DFT results

crystal  space group  method  reflectivity at 450 nm [%]  reflectivity at 550 nm [%]  reflectivity at 633 nm [%]  reflectivity at 650 nm [%]
Ca3Pt2P4  C2/m  r2SCAN meta-GGA  39  35  32  32
Sr$_{2}$RhIr$_{3}$Ga$_{4}$  P$\bar{4}$m2  r2SCAN meta-GGA  57  59  60  60
Ir$_{2}$ZrIn  I4/mmm  r2SCAN meta-GGA  53  49  50  52
Hf4Zr3In  Immm  r2SCAN meta-GGA  49  60  59  59
LaMg2Ag3  P4/mmm  r2SCAN meta-GGA  67  71  68  69
SrIr$_{3}$Si$_{2}$  Imma  r2SCAN meta-GGA  47  37  47  50
InGa6Sn  Amm2  r2SCAN meta-GGA  87  84  84  84
Hf$_{2}$SiP$_{3}$  P$\bar{4}$m2  r2SCAN meta-GGA  47  47  44  43
Ti$_{2}$NbAlC  P4/mmm  r2SCAN meta-GGA  55  50  44  43
Y$_{3}$Pt$_{2}$  P$\bar{3}$m1  r2SCAN meta-GGA  30  49  53  54
LaNiIn  C2/m  r2SCAN meta-GGA  51  48  52  53
SrMg$_{4}$Ga$_{4}$  P4$_{2}$/nmc  r2SCAN meta-GGA  67  68  67  66
Pd8In2Sn  C2/m  r2SCAN meta-GGA  52  56  59  60
La$_{8}$NiGa$_{2}$  C2/m  r2SCAN meta-GGA  63  64  64  64
Ca2Sn3  P4/mbm  r2SCAN meta-GGA  47  54  59  58
HfNiPt  P4/nmm  r2SCAN meta-GGA  63  65  62  62
Sc$_{3}$Cu$_{3}$Ga$_{8}$  Immm  r2SCAN meta-GGA  57  59  58  59
PtGa$_{3}$  Cmcm  r2SCAN meta-GGA  62  60  60  60
PdSnP  P2$_{1}$/c  r2SCAN meta-GGA  54  55  54  53
Pd12GaBi3  P4/mmm  r2SCAN meta-GGA  65  67  65  65
Y$_{3}$P$_{2}$Te  P$\bar{3}$m1  r2SCAN meta-GGA  32  25  24  23
Ba$_{6}$As$_{3}$O$_{2}$  I4/mmm  r2SCAN+rVV10  27  23  19  18
TiVGaC  P$\bar{3}$m1  r2SCAN meta-GGA  50  51  52  52
Sr$_{2}$CuGa$_{7}$  P$\bar{4}$m2  r2SCAN meta-GGA  57  60  56  56
La$_{6}$CoIrSn$_{2}$  C2/m  r2SCAN meta-GGA  53  50  48  47
MgNiZn  I4mm  r2SCAN meta-GGA  56  46  47  48
Y$_{3}$CuGe$_{3}$  C2/m  r2SCAN meta-GGA  45  47  47  47
La$_{3}$Rh$_{2}$Pt$_{2}$Ge$_{4}$  Immm  r2SCAN meta-GGA  42  39  43  44
Ti$_{2}$VCo  Fm$\bar{3}$m  r2SCAN meta-GGA  56  54  53  52
Ag2SnAsS4  P1  r2SCAN meta-GGA  38  37  33  32
Pt$_{6}$AuZn  P4/mmm  r2SCAN meta-GGA  63  70  71  72
Ca$_{3}$Au$_{3}$Al  C2/m  r2SCAN meta-GGA  55  60  68  69